With DFT (PBEsol), we obtain for MoAl in Cmmm a density of states within about 0.2 eV of the Fermi level of 0.571 states/eV per atom, a mean Fermi velocity of 6.625 10⁵ m/s, a shear modulus (Hill average) of 84.69 GPa, a Young's modulus (Hill average) of 221.2 GPa, a Poisson's ratio (Hill average) of 0.306 and a longitudinal speed of sound in a polycrystal of 6.661 km/s.